At the r²SCAN level, rock-salt TiN (Fm-3m) shows a root-mean-square Fermi velocity of 7.40 10⁵ m/s and a ratio of the middle to the lowest plasma frequency of 1.0.
At the r²SCAN level, orthorhombic TaCuGa (Cmcm) shows a root-mean-square Fermi velocity of 3.28 10⁵ m/s.
At the r²SCAN level, trigonal Na$_2$LuZn$_3$Ge$_3$ (P3m1) shows a root-mean-square Fermi velocity of 5.85 10⁵ m/s and a ratio of the middle to the lowest plasma frequency of 1.2.
At the r²SCAN level, Na6SnSb (P-3m1) shows a root-mean-square Fermi velocity of 3.49 10⁵ m/s and a ratio of the middle to the lowest plasma frequency of 6.4.